Simulation summary

crystal, case, theory, remark, vacuum-referenced highest occupied level of the unreacted slab [eV], position of the initial slab's lowest empty electronic state relative to E_vac [eV], μ_z(TS) − μ_z(initial surface) per cell with z pointing out of the surface [e Å]
α-cristobalite SiO2(101) with 4.9 single silanols per nm², "reaction In-O-H* + Ti(OMe)4 → In-O-Ti(OMe)3* + MeOH (next cycle's ligand exchange; following O-H* + InMe3 → O-InMe2* + CH4 and then O-InMe2* + H2O → O-InMe(OH)* + CH4 and then O-InMe(OH)* + H2O → O-In(OH)2* + CH4; the grafted In is bonded to one O and one OH of the surface), 1.63 nm² cell", r²SCAN+rVV10, the starting surface has a lower form, -7.62, -2.60, 0.00